First-principles data

lanthanum arsenide (La₄As₃) (I-43d), (332) surface plane / r²SCAN+rVV10 / surface energy σ 1.13 J/m²